With DFT-r2SCAN, we obtain for SrLa2Hg6 (P6/mmm) a shear modulus G of 22 GPa and a Young's modulus E of 57 GPa.